Calculated properties

According to PBEsol, Cu self-diffusion along the Σ3 (111)[1-10] symmetric tilt grain boundary in fcc Cu (remark: the same calculation in r2SCAN missed its lab check) has a copper vacancy migration barrier in the [1-10] direction of 0.78 eV, a copper vacancy migration barrier in the [11-2] direction of 0.78 eV, an Em^SIA along [1-10] for Cu of 0.12 eV and an Em^SIA along [11-2] for Cu of 0.12 eV.